When Be3CdS4 [P-43m, cubic] is calculated with DFT-HSE06, the theoretical bandgap energy is 4.2 eV. When a neutral Se vacancy (next to 1 Sn and 2 Ta) in TaSn3S4Se4 [P2/m] (24-atom cell) is calculated with SOGGA, the DOS within ~0.4 eV of E_F is 0.207 states/eV per atom. When AgAsS [Pnma, orthorhombic] is calculated with DFT-PBEsol, the average volume per atom is 23 Å^3/atom. We ran DFT-PBEsol on a neutral nitrogen-site vacancy (site 1 of 3) in Zr7CN6 [C2/m, monoclinic] (42-atom simulation cell) and found that its DOS within ~0.4 eV of E_F is 0.316 states/eV per atom. When Sc2CuAuGa2 [Pmc21, orthorhombic] is calculated with TM, the DOS within ~0.4 eV of E_F is 0.539 states/eV per atom. When a bismuth-on-germanium substitution in Ti5Ge3 [P-31m, trigonal] (1 out of 18) is calculated with DFT-HSE06, the DOS within ~0.4 eV of E_F is 0.444 states/eV per atom. When Ti6Ni2N [C2/m] is calculated with v2-sregTM, the DOS within ~0.2 eV of E_F is 0.845 states/eV per atom. When L12 Fe3Ga [Pm-3m, cubic] is calculated with DFT-PBEsol, the compression modulus is 190 GPa.